compound; theory; valence-band edge of the film above that of the substrate [eV]; conduction-band edge of the film above that of the substrate [eV]
PbZrO3 (001)/orthorhombic BaTiO3 (010) heterojunction; r²SCAN+rVV10 with HSE06 band edges; 1.91; 1.93
Sc4C3 (100)/ZnP2 (001) heterojunction; r²SCAN+rVV10 with HSE06 band edges; 1.36; 0.21
AlInN2 (010) [wurtzite (10-10)]/TaBO4 (100) heterojunction; r²SCAN+rVV10 with HSE06 band edges; 1.78; -1.00
Cc Cu2GeS3(010) on Fdd2 Ag2O3(010); r²SCAN+rVV10 with HSE06 band edges; 0.89; 0.42
BaMoO4 (112)/MnTe (0001) heterojunction; r²SCAN+rVV10 with HSE06 band edges; -3.63; 0.83
Ba3P2O8 (0001)/SnO2 (101) heterojunction; r²SCAN+rVV10 with HSE06 band edges; 2.13; 6.34
LaVO4 (001)/OsSb2 (010) heterojunction; r²SCAN+rVV10 with HSE06 band edges; -3.22; 1.02
AlWO4 (20-1)/CdSnP2 (101) heterojunction; r²SCAN+rVV10 with HSE06 band edges; -1.75; -0.62